Calculated properties

formula  space group  case  method  remark  result
atomic H adsorbed on Ru/Si-terminated CsCl-type RuSi(110) precovered with 14.4 H per nm²  -  0.97 nm² cell  rev-vdW-DF2  this method missed its lab check on clean surfaces  formation energy w.r.t. H2 gas -0.05 eV; ΔΔE_ads vs. clean surface (positive = weaker binding) 0.17 eV
GeS2 (amorphous)  -  reaction S-S + CH3OH → S-OCH3 + H-S of one molecule with one S-S bond, at one 2.06 Å bond picked for a low product, with the attacked S bonded to 1 S and 1 Ge, and the leaving S to 1 S and 1 Ge at an angle of 95° to the bond  rev-vdW-DF2 on r2SCAN+rVV10 geometries  the same calculation in r2SCAN+rVV10 missed its lab check on reaction energies; a learned potential made the glass  product-state energy with the free molecule plus empty glass as the zero of energy (negative = more stable) 0.50 eV
initially bare α-Al2O3(1-102), after replacing 6.6 O per nm² by S  -  reaction O(surface) + H2S(g) → S(surface) + H2O(g), 1.22 nm² supercell  HSE06//r2SCAN+rVV10  not checked against measurements; a rebuilt layer, which a real surface needn't reach  ΔEr averaged over coverage from 0 to this value 0.62 eV; average reaction energy from 4.1 per nm² to this coverage 0.57 eV
a-In-Ga-O (cation ratio In:Ga = 1:1)  -  O atom (bonded to 1 In and 2 Ga; 2.93 Å from the defect) at an O vacancy holding one H (charge -1; as H on metal; the missing O was bonded to 1 In and 2 Ga; nearest metals Ga at 1.6 Å, Ga at 1.6 Å, In at 2.3 Å, In at 3.4 Å and Ga at 3.6 Å)  HSE06 on r2SCAN geometries  such values missed their lab check; a learned potential made the glass; metals trap two of the electrons, and in HSE06 such forms are almost never as stable as charge +1  ¹⁷O quadrupolar coupling constant C_Q 5.30 MHz
amorphous Ga-Zn oxide (Ga:Zn = 1:5)  -  Zn atom (bonded to 4 O; 3.50 Å from the defect) at interstitial H (charge +1; as a hydroxyl; nearest metals Zn at 2.3 Å, Zn at 2.5 Å, Zn at 2.5 Å, Zn at 2.6 Å and Zn at 2.7 Å)  r2SCAN  such values missed their lab check; a learned potential made the glass  ⁶⁷Zn NQCC (C_Q) -21.4 MHz; EFG asymmetry parameter η 0.87
a-Si2N2O carrying 1.7 NH2, 3.4 OH and 3.4 NH groups per square nanometre  -  Cl atom (bonded to Al; accepting 2 H bonds from O) of intact adsorbed AlMe2Cl, surface coverage 0.85 nm⁻²  HSE06 ΔSCF on r2SCAN+rVV10 geometries  its lab check passed, but had no case like this; one small patch, and a learned potential made the glass; the surface is metastable, as it has a lower form  Cl 2p3/2 binding energy (referenced to the vacuum level of the adsorbate-free surface, calibrated to one measured line) 203.91 eV
abstraction Nb(CH3)3Cl2(g) + H(g) → Nb(CH2)(CH3)2Cl2(g) + H2(g)  -  -  ωB97M-V//ωB97X-D3(BJ)  -  Eckart tunneling correction factor for the highest transition state at 100 °C 3.5; Eckart tunneling correction factor for the highest transition state at 200 °C 2.1; Eckart tunneling correction factor for the highest transition state at 300 °C 1.7; Eckart tunneling correction factor for the highest transition state at 400 °C 1.5
IrAl3  P63/mmc  Na3As-type structure, in tension along [0001], other stresses relaxed  r2SCAN  -  interatomic distance of the most elongated Ir-Al neighbor pair at 0% strain in tension 2.552 angstrom; interatomic distance of the most elongated Ir-Al neighbor pair at 1% strain in tension 2.578 angstrom; interatomic distance of the most elongated Ir-Al neighbor pair at 2.5% strain in tension 2.618 angstrom; interatomic distance of the most elongated Ir-Al neighbor pair at 5% strain in tension 2.687 angstrom; interatomic distance of the most elongated Ir-Al neighbor pair at 7.5% strain in tension 2.761 angstrom; interatomic distance of the most elongated Ir-Al neighbor pair at 10% strain in tension 2.840 angstrom
a-Ga-Zn-O (cation ratio Ga:Zn = 1:1)  -  O atom (of those within 4 Å) whose 1s level changes most at an O vacancy holding one H (charge +1)  HSE06 ΔSCF on r2SCAN geometries  not checked against measurements; a learned potential made the glass; without the cell's charged background, about 0.2 eV higher per unit of positive charge; some sites include a lasting rearrangement of the glass  chemical shift of the O 1s binding energy with respect to its average in the defect-free film, averaged over the 4 O atoms bound to 1 Ga and 2 Zn -0.14 eV
a-InGaZnO4  -  Zn atom (neighbours O at 1.96, 2.00 and 2.03 Å; H at 1.57 Å; nearest metal Zn at 2.72 Å; 1.57 Å from the defect) at an O vacancy with one H 2.3 Å away (charge +1; as H on metal; the missing O was bonded to 1 In, 1 Ga and 2 Zn; the metals nearest to the vacant site are Ga at 2.0 Å, Zn at 2.2 Å, Zn at 2.4 Å, In at 3.0 Å and Ga at 3.1 Å)  LAK on r2SCAN geometries  such values missed their lab check; a learned potential made the glass  ⁶⁷Zn NQCC (C_Q) -18.4 MHz; EFG asymmetry parameter η 0.77
β-Si3N4(0001) with 6.0 Si-H and 6.0 NH per nm²  -  O atom (bonded to Si of the surface; accepting an H bond from N) of reacted O3 (split into OH (with H from the slab, on Si), O (on Si) and O (on N)), surface coverage 0.67 nm⁻²  r2SCAN ΔSCF on r2SCAN+rVV10 geometries  its lab check passed, but had no case like this; other products may be lower; less sure, as electrons probably drifted into a level that the hole pulls down  O 1s binding energy (referenced to the vacuum level of the adsorbate-free surface, calibrated to one measured line) 533.30 eV
amorphous oxide with a metal composition of In:Ga:Zn = 1:3:2  -  Ga atom (bonded to 4 O; 3.13 Å from the defect) at interstitial H (charge +1; as a hydroxyl; nearest metals Ga at 2.3 Å, Ga at 2.4 Å, Zn at 2.5 Å, Zn at 2.9 Å and Ga at 3.1 Å)  r2SCAN  not checked against measurements; a learned potential made the glass; includes a lasting rearrangement of the glass; without the cell's charged background, about 0.2 eV higher per unit of positive charge; with the core hole its sign may differ  Ga 1s XPS binding energy shift (initial-state approximation) referenced to the mean of all Ga sites in the defect-free film -0.01 eV; initial-state Ga 1s core-level binding energy shift relative to the same atom in the defect-free structure 0.02 eV
silicon-doped AlAs (F-43m) with a dopant concentration of 3.4×10²⁰ atoms/cm³ (1.56% of the aluminum replaced)  -  periodic dopants in the neutral charge state, lattice vectors of the r2SCAN-relaxed undoped host, spin-orbit effects omitted  TASK on r2SCAN geometries  the same calculation in HSE06 missed its lab check  optical effective mass m*_opt from rigidly filling the undoped host's conduction band with as many electrons 0.361 m₀; unscreened plasma frequency ħω_p (rigid-band model of the undoped host, same electron density) 1.14 eV
amorphous oxide with a metal composition of In:Ga:Zn = 3:1:1  -  O atom (bonded to 2 In and 2 Zn; 2.22 Å from the defect) at interstitial H (charge -1; as H on metal; nearest metals Zn at 1.7 Å, In at 1.8 Å, Zn at 2.8 Å, Ga at 3.1 Å and In at 3.2 Å)  LAK on r2SCAN geometries  such values missed their lab check; a learned potential made the glass; usually not the lowest form at this charge  ¹⁷O quadrupolar coupling constant C_Q 2.89 MHz
short-circuited IrAl(001)/Zn0.67Mg0.33O(0001)/IrAl(001) capacitor with a wurtzite film and Al-terminated electrodes  -  N = 8 cation planes, zigzag-chain ordering of the minority cation, IrAl (CsCl type) strained to the film, monodomain  RPBE on r2SCAN+rVV10 geometries  the same calculation in r2SCAN+rVV10 missed its lab check; the electrode is strained by up to 6.2%; an interface reacted; a band edge is near the Fermi level in r2SCAN+rVV10, so carriers may spill into the film; includes any change in the interface's bonding  change in the interfacial barrier EC − EF on ferroelectric switching (P away from minus toward the electrode) -0.58 eV
anatase (titanium dioxide)  -  N at the O position (N_O), total magnetic moment 1 μB for q = +4 and 2 μB for q = +3, metastable configuration at q = +4  HSE06  it has rearranged away from the named sites; one charge is never the lowest (negative U); such values missed their lab check  Franck–Condon shift dFC in charge state +4, from the geometry of charge state +3 2.35 eV
amorphous In-Zn oxide (In:Zn = 2:1)  -  O atom (bonded to 3 In; to 3 In and 1 Zn without the defect; 3.72 Å from the defect) at an O vacancy (charge +2; the missing O was bonded to 3 In; nearest metals In at 2.3 Å, In at 2.3 Å, In at 2.4 Å, Zn at 3.1 Å and In at 3.6 Å)  LAK on r2SCAN geometries  such values missed their lab check; a learned potential made the glass  ¹⁷O quadrupolar coupling constant C_Q 4.84 MHz
perovskite BaTiO3:La,Ga (4 La_Ba + 4 Ga_Ti per 8 f.u.)  -  SQS (one configuration), zero-stress relaxation, space group Cc  r2SCAN+rVV10  not checked against measurements  average bond length dav of Ga 1.990 angstrom; d_min of Ga bonds 1.958 angstrom; effective number of nearest neighbors around Ga 6; maximum deviation of gallium from its ideal crystallographic position 0.02 angstrom; maximum deviation of oxygen from its ideal crystallographic position 0.25 angstrom
HfO2  Pca21  F on O's site next to Y on Hf's site, charge +1, spin 1/2, on the O site with 3 Hf at a mean 2.10 Å, about C1 symmetry, nucleus: F with 2 Hf at 2.18 to 2.23 Å, 1 Y at 2.20 Å and 1 O at 2.40 Å, part of the defect, 3.16 Å from the atom with the most spin  HSE06  the electron may be partly the host's own; in a test radical the isotropic part was over 25% off the all-electron value  ¹⁹F isotropic hyperfine interaction A_iso -0.93 MHz; axial component b of the fluorine-19 hyperfine interaction (A∥ = a_iso + 2b) 1.53 MHz
partially F-terminated AlN(0001) (three F to every four top Al atoms)  -  surface Al atom (bonded to 3 N and F; 1.8 Å below the adsorbate-free surface's top heavy atom) beside intact adsorbed HNMe2, surface coverage 1.00 nm⁻²  r2SCAN ΔSCF on r2SCAN+rVV10 geometries  its lab check passed, but had no case like this; the slab has an unscreened polarization field; a bond of the surface opens  final-state contribution to the Al 2p3/2 core-level shift relative to the substrate peak 0.30 eV
amorphous oxide with a metal composition of In:Ga:Zn = 1:4:1  -  O atom (bonded to 3 Ga; 3.13 Å from the defect) at an O vacancy (charge 0; the missing O was bonded to 1 In and 2 Ga; nearest metals Ga at 1.8 Å, In at 1.8 Å, Ga at 2.6 Å, Ga at 3.3 Å and Ga at 3.3 Å)  r2SCAN  such values missed their lab check; a learned potential made the glass  ¹⁷O quadrupolar coupling constant C_Q 3.69 MHz; EFG asymmetry parameter η 0.66
gas-phase protolysis InCp + CH3C(O)OH → In(CH3C(O)O) + CpH  -  -  transition-state theory with Eckart tunneling on r2SCAN-D4//ωB97X-D3(BJ)  the same calculation in ωB97M-V missed its lab check on rates  log10 rate constant (cm3 molecule-1 s-1, 100 °C, high-P limit) -18.0; log10 rate constant (cm3 molecule-1 s-1, 200 °C, high-P limit) -17.2; log10 rate constant (cm3 molecule-1 s-1, 300 °C, high-P limit) -16.7; log10 rate constant (cm3 molecule-1 s-1, 400 °C, high-P limit) -16.3
amorphous In-Ga-Zn oxide (In:Ga:Zn = 2:3:1)  -  O atom (bonded to 2 In and 1 Ga; 1.74 Å from the defect) at interstitial H (charge -1; as a hydroxyl; nearest metals In at 2.6 Å, Ga at 2.6 Å, In at 2.7 Å, Ga at 2.8 Å and In at 2.8 Å)  HSE06 on r2SCAN geometries  such values missed their lab check; a learned potential made the glass; metals trap two of the electrons, and in HSE06 such forms are almost never as stable as charge +1; includes a lasting rearrangement of the glass  ¹⁷O quadrupolar coupling constant C_Q 3.88 MHz
bulk BP (F-43m) in which Sn substitutes for 6.25% of the B (N_Sn = 2.7×10²¹ cm⁻³)  -  periodic dopants in the neutral charge state, lattice vectors of the r2SCAN-relaxed undoped host, spin-orbit effects omitted  r2SCAN  the same calculation in HSE06 missed its lab check  optical effective mass m*_opt from rigidly filling the undoped host's conduction band with as many electrons 0.443 m₀; unscreened plasma frequency ħω_p (rigid-band model of the undoped host, same electron density) 2.89 eV